First-principles data

Calculations on Re on Si's site in GeSi3 (P-4m2) (an ordered alloy, on the 1c site with 4 Si neighbours at a mean 2.36 Å) with HSE yield a d$_{min}$(Re–Si), q = 0 of 2.37 Å, a Re off-site displacement, q = 0 of 0.03 Å, a d$_{min}$(Re–Si), q = -1 of 2.34 Å and a Re off-site displacement, q = -1 of 0.02 Å. Calculations on Re$_\text{C}$ in 4H-SiC (at the 2a Wyckoff position with 4 Si nearest neighbours, average distance 1.89 Å) with HSE yield a d$_{min}$(Re–Si), q = 0 of 2.18 Å, a Re off-site displacement, q = 0 of 1.01 Å, a d$_{min}$(Re–Si), q = -1 of 2.16 Å and a Re off-site displacement, q = -1 of 1.04 Å.